DFT results

When an O atom (bonded to 3 Ga; 2.81 Å from the defect) at an O vacancy holding two H (charge 0; as two H on metals; the missing O was bonded to 3 Ga; nearest metals Ga at 1.7 Å, Ga at 2.1 Å, Ga at 2.9 Å, Ga at 3.2 Å and Ga at 3.5 Å) in am-Ga$_2$O$_3$ is calculated with HSE06 on r²SCAN geometries (remark: such values missed their lab check; a learned potential made the glass), the C_Q(¹⁷O) is 6.14 MHz.

When a loss peak (mostly the Si-H stretch of SiH bonded to three Rh) in the infrared difference spectrum (after less before, reacting groups only, field normal to the surface, 20 cm-1 line width) of the step SiH3* → SiH2* + H* (earlier: SiH4 dissociates at its bond to H) on clean Rh(111) surface (1.0 nm² cell) is calculated with r²SCAN+rVV10 (remark: not checked against measurements; two H had left the Si atom beforehand, which the equation doesn't show; the product may have lower forms), the I$_{IR}$ lost per cell (one line of equal height) is 38 km/mol.

When a vanadium dopant on a Ti site in anatase titania (charge -1, spin 1, about C2v symmetry, nucleus: O with 2 Ti at 1.85 to 1.93 Å and 1 V at 2.01 Å, 2.01 Å from the atom with the most spin, mean of 2 alike) is calculated with HSE06, the N$_p$↑ − N$_p$↓ in the atom's PAW sphere is 0.001 electrons.

We ran r²SCAN ΔSCF on r²SCAN+rVV10 geometries on an N atom (bonded to 2 C and Sn, and to W of the surface; one of 2 alike) of intact adsorbed Sn(NMe2)4 on bare W(110) (coverage 0.88 per nm²) (remark: its lab check passed, but had no case like this; at best metastable, as a reacted form is lower) and found that its N 1s binding energy (referenced to the Fermi level, calibrated to one measured line) is 398.07 eV.